## tetragonal HfZrSi2O8 (I-4m2, #119), -1% biaxial strain in the (110) plane
GGA-PBEsol results
energy difference ΔE with respect to the unstrained lattice: 2.407 meV per atom
half-trace of the in-plane stress tensor (compression negative): -3.370 GPa

## MgCdSn2O6 (R3), +0.75% biaxial strain in the (10-10) plane
SevenNet-0 (machine-learned potential) results
energy difference ΔE with respect to the unstrained lattice: 0.871 meV per atom
half-trace of the in-plane stress tensor (compression negative): 1.458 GPa

## Sc6InN7 (Immm), +4.5% shear strain between [100] and [001]
PET-MAD-S 1.6 (machine-learned potential) results
energy difference ΔE with respect to the unstrained lattice: 9.347 meV per atom
shear stress: 5.891 GPa

## 2H-WTe2 (P63/mmc), -4.5% biaxial strain in the (0001) plane, other dimensions held
PBE+rVV10L results
energy difference ΔE with respect to the unstrained lattice: 56.67 meV per atom
half-trace of the in-plane stress tensor (compression negative): -8.767 GPa

## In5GaSe6, 2D sheet, +0.75% biaxial strain in its plane
r²SCAN results
energy difference ΔE with respect to the unstrained lattice: 0.856 meV per atom
average in-plane stress (tensile positive): 0.574 N/m

## SnSe, sheet, -2% biaxial strain in its plane
r²SCAN results
remark: doubtful: it relaxed to a cell whose proportions differ from the given one's by over 8%
energy difference ΔE with respect to the unstrained lattice: 5.656 meV per atom
average in-plane stress (tensile positive): -0.975 N/m

## trigonal SnSi2CGe2 (P3m1, #156), +2% biaxial strain in the (0001) plane
r²SCAN results
energy difference ΔE with respect to the unstrained lattice: 10.57 meV per atom
half-trace of the in-plane stress tensor (compression negative): 4.186 GPa

## orthorhombic tridymite (SiO2) (C222_1, #20), +2.4% biaxial strain in the (001) plane, other dimensions held
PET-MAD-S 1.6 (machine-learned potential) results
energy difference ΔE with respect to the unstrained lattice: 3.344 meV per atom
half-trace of the in-plane stress tensor (compression negative): 1.615 GPa

## trigonal Ru2IrCo (P3m1, #156), +2% biaxial strain in the (0001) plane
MACE-MPA-0 (machine-learned potential) results
energy difference ΔE with respect to the unstrained lattice: 21.39 meV per atom
half-trace of the in-plane stress tensor (compression negative): 12.10 GPa

## tetragonal Ba2TiSnO6 (P4/mmm, #123), +2.4% biaxial strain in the (001) plane, other dimensions held
PET-MAD-S 1.6 (machine-learned potential) results
energy difference ΔE with respect to the unstrained lattice: 17.50 meV per atom
half-trace of the in-plane stress tensor (compression negative): 8.168 GPa

## Hf4N3 (I4/mmm), +1% biaxial strain in the (001) plane, other dimensions held
SevenNet-l3i5 (machine-learned potential) results
energy difference ΔE with respect to the unstrained lattice: 4.256 meV per atom
half-trace of the in-plane stress tensor (compression negative): 5.001 GPa

## InN, +1.5% uniaxial strain along [1-100], other dimensions held
PET-OMat-S (machine-learned potential) results
energy difference ΔE with respect to the unstrained lattice: 2.160 meV per atom
applied uniaxial stress (σ > 0 for tension): 2.842 GPa

## PtPdSi2 (Pmn21), -0.5% uniaxial strain along [100]
MACE-MPA-0 (machine-learned potential) results
energy difference ΔE with respect to the unstrained lattice: 0.113 meV per atom
applied uniaxial stress (σ > 0 for tension): -0.487 GPa

## tetragonal Zr2FeBiTe2 (P-4m2, #115), +3% biaxial strain in the (001) plane
GGA-PBEsol results
remark: doubtful
energy difference ΔE with respect to the unstrained lattice: 16.95 meV per atom

## WO3 (P4/nmm), +0.8% biaxial strain in the (001) plane
r²SCAN results
energy difference ΔE with respect to the unstrained lattice: 2.502 meV per atom
half-trace of the in-plane stress tensor (compression negative): 3.806 GPa

## rhombohedral In3AlAs4 (R3m, #160), +0.75% biaxial strain in the (0001) plane
GGA-PBE results
energy difference ΔE with respect to the unstrained lattice: 1.086 meV per atom
half-trace of the in-plane stress tensor (compression negative): 0.824 GPa